ordered AlAs0.5Sb0.5 (#115), point defect Te_{As}, 1 in 8
functional: PBEsol
computed widest gap near the Fermi level: 0.688 eV
computed gap between filled and empty levels: 0.000 eV

Pb2HfTiO6 (I4mm), Sb substituting for Pb, 1 in 8
functional: HSE06
computed widest gap near the Fermi level: 2.686 eV
computed gap between filled and empty levels: 0.677 eV
net spin moment of the cell: 1 μB
largest spin moment on one atom: 0.597 μB

CdIn2Se4 (P-42m), Na substituting for Cd, under +1% of biaxial strain in the (001) plane, 1 in 4
functional: PBEsol
computed widest gap near the Fermi level: 0.838 eV
computed gap between filled and empty levels: 0.000 eV
observed: undoped CdIn2Se4 (α, P-42m): band gap 1.51 eV (indirect, absorption edge)

rubidium lanthanum gold oxide RbLaAu4O8 (#82)
functional: PBE+D3
computed widest gap near the Fermi level: 1.424 eV
computed gap between filled and empty levels: 1.424 eV

BeZn4SeTe4 (Cm), Sb substituting for Zn (site 4 of 4), 1 in 12
functional: LDA
remark: doubtful: the moment doesn't fit the electron count, so bands are partly filled on this k-mesh
computed widest gap near the Fermi level: 0.369 eV
computed gap between filled and empty levels: 0.000 eV

ordered GeS0.5Te0.5 (#160), point defect Ge_{Te}⁰, 28-atom cell
functional: HSE06
computed widest gap near the Fermi level: 0.791 eV
computed gap between filled and empty levels: 0.000 eV

LiCuAl10O16 (P2/m), Zn substituting for Al (site 4 of 5), 1 in 10
functional: r2SCAN
computed widest gap near the Fermi level: 2.561 eV
computed gap between filled and empty levels: 0.911 eV

ordered Ge0.5Si0.5O2 (#20)
functional: HSEsol
computed widest gap near the Fermi level: 6.268 eV
computed gap between filled and empty levels: 6.268 eV